First-principles data

| Crystal | Symmetry | Method | Remark | Formation energy [eV/atom] |
|---|---|---|---|---|
| Pd$_3$Sc$_2$Y | P4/mmm | SCAN | doubtful: it includes the strain energy of another functional's geometry | -1.00 |
| Au$_2$Mg$_2$Ba | I4/mmm | MACE-MPA-0 (machine-learned potential) | - | -0.62 |
| MgCu₂SiTe₄ | I4̄2m, tetragonal | PBEsol | - | -0.21 |
| CuLaGeI | R$\bar{3}$m | r²SCAN+D3(BJ) | - | -0.95 |
| Ir$_2$Ru$_3$Si$_5$ | C2/m | MS0 | doubtful: it includes the strain energy of another functional's geometry | -0.44 |
| MnLaNP | P4/nmm | MACE-MPA-0 (machine-learned potential) | - | -1.19 |
| TaRuGe | P-6m2 | PBEsol | - | -0.39 |
| MoMgBa$_2$O$_6$ | Fm$\bar{3}$m | PBEsol | - | -2.71 |
| InBa$_2$ | P$\bar{6}$2m | r²SCAN+SOC | - | -0.41 |
| CoInMgCl$_6$ | P312 | r2SCAN | - | -1.29 |
| In$_2$CuAu$_2$Ag | P3m1 | r2SCAN | doubtful: it includes the strain energy of another functional's geometry | -0.03 |
| SbAlO3 | R3m | r2SCAN | - | -2.31 |
| Ga$_2$S$_2$ClI | Pmm2 | HSE06 | doubtful: it includes the strain energy of another functional's geometry | -0.67 |
| WSi | P2$_1$3 | LDA | doubtful: it includes the strain energy of another functional's geometry | -0.26 |
| Pd$_2$HfO$_6$ | P$\bar{3}$1m | MS2 | - | -1.61 |
| SrScS2 | R-3m | HSE06 | - | -2.10 |
| AlPd$_2$Zr | P6$_3$/mmc | HSE06 | doubtful: it includes the strain energy of another functional's geometry | -0.99 |
| Mo$_2$Zr$_3$HfSi$_4$ | Cm | optPBE-vdW | doubtful: it includes the strain energy of another functional's geometry | -0.74 |
| PdSn$_6$Se$_2$ | P$\bar{6}$2m | r2SCAN | - | 0.00 |
| MoTi$_5$ | P$\bar{3}$m1 | LDA | - | -0.01 |
| Cd2Hg5S7 | R3m | MS1 | doubtful: it includes the strain energy of another functional's geometry | -0.27 |
| MnRb$_2$I$_6$ | Fm$\bar{3}$m | MS1 | - | -1.04 |
| Ta3Al4 | Immm | r2SCAN | - | -0.22 |
| Li$_5$NaO$_6$ | R32 | r2SCAN | - | -1.45 |
| Zn$_2$Cd$_3$Se$_3$TeS | Cm | r2SCAN | - | -0.73 |
| PtTaSe$_4$ | P2/m | HSE06+D3(BJ) | doubtful: it includes the strain energy of another functional's geometry | -0.51 |
| Sn$_4$FeSc$_2$Ge$_2$ | I4/mmm | vdW-DF2 | doubtful: it includes the strain energy of another functional's geometry | 0.20 |
| Sn3O4 | P21/c | LDA | doubtful: it includes the strain energy of another functional's geometry | -1.77 |
| Pd$_4$MnSc$_3$ | P4/mmm | r2SCAN | - | -0.68 |
| YbPd2 | Fd-3m | r2SCAN | doubtful: two programs disagree under PBEsol | -0.93 |
| Co$_2$HfMg | Fm$\bar{3}$m | r2SCAN | - | -0.15 |
| W$_2$ZrHfSi$_2$ | Amm2 | PBEsol | - | -0.17 |